{"formula": "Al4CuPt(101) slab", "sg": "P4/mmm, #123", "case": "10.1-Å-thick slab", "xc": "DFT-PBEsol", "mean distance to the nearest neighbour [Å]": 2.471, "distance between the film's outermost nuclei [Å]": 7.893, "shortest distance between two atoms [Å]": 2.442}
{"formula": "Fe2P-type Ni2P(10-10) slab", "case": "10.1-Å-thick slab", "xc": "DFT-PBEsol", "mean distance to the nearest neighbour [Å]": 2.202, "distance between the film's outermost nuclei [Å]": 8.585, "shortest distance between two atoms [Å]": 2.142}
{"formula": "BaMg2(10-10) slab", "sg": "P63/mmc, #194", "case": "5.7-Å-thick slab", "xc": "DFT-r2SCAN", "mean distance to the nearest neighbour [Å]": 3.277, "distance between the film's outermost nuclei [Å]": 4.100, "shortest distance between two atoms [Å]": 2.984}
{"formula": "AlCoCu(100) slab", "sg": "I4mm, #107", "case": "5.7-Å-thick slab", "xc": "DFT-PBE", "mean distance to the nearest neighbour [Å]": 2.435, "distance between the film's outermost nuclei [Å]": 4.176, "shortest distance between two atoms [Å]": 2.404}
{"formula": "GaIn4Sb5(11-20) slab", "sg": "R3m, #160", "case": "6.8-Å-thick slab", "xc": "DFT-PBEsol", "mean distance to the nearest neighbour [Å]": 2.770, "distance between the film's outermost nuclei [Å]": 5.191, "shortest distance between two atoms [Å]": 2.628}
{"formula": "B2InN4Y(010) slab", "sg": "Cm, #8", "case": "5.8-Å-thick slab", "xc": "DFT-PBE", "mean distance to the nearest neighbour [Å]": 1.628, "distance between the film's outermost nuclei [Å]": 5.508, "shortest distance between two atoms [Å]": 1.312}
{"formula": "SSeW", "sg": "R3m, #160", "case": "two-dimensional crystal, 2L", "xc": "PBE+D3(BJ)", "mean distance to the nearest neighbour [Å]": 2.454, "height between the outermost atoms [Å]": 9.528, "mean spacing of the layers [Å]": 6.266}
{"formula": "PtSSe3V", "sg": "Pm, #6", "case": "two-dimensional crystal, 2L", "xc": "PBE+D3(BJ)", "mean distance to the nearest neighbour [Å]": 2.420, "height between the outermost atoms [Å]": 8.844, "mean spacing of the layers [Å]": 5.621}
{"formula": "RuCoSi2", "sg": "P21", "case": "(100) surface, 13.8 Å film", "xc": "DFT-PBE", "mean distance to the nearest neighbour [Å]": 2.324, "distance between the film's outermost nuclei [Å]": 12.62, "shortest distance between two atoms [Å]": 2.299}
{"formula": "Cd2S3Se2Zn3(11-20) slab", "sg": "R3m, #160", "case": "5.9-Å-thick slab", "xc": "DFT (LDA)", "mean distance to the nearest neighbour [Å]": 2.319, "distance between the film's outermost nuclei [Å]": 4.690, "shortest distance between two atoms [Å]": 2.217}
{"formula": "WC-type CTa(11-20) slab", "sg": "P-6m2, #187", "case": "9.1-Å-thick slab", "xc": "DFT-PBEsol", "mean distance to the nearest neighbour [Å]": 2.161, "distance between the film's outermost nuclei [Å]": 7.333, "shortest distance between two atoms [Å]": 2.035}
{"formula": "BiCl4Li", "sg": "C2/m, #12", "case": "two-dimensional crystal, 1-layer slab", "xc": "PBE+D3(BJ)", "mean distance to the nearest neighbour [Å]": 2.638, "height between the outermost atoms [Å]": 3.130, "lattice constant a [Å]": 3.916, "lattice constant b [Å]": 6.637}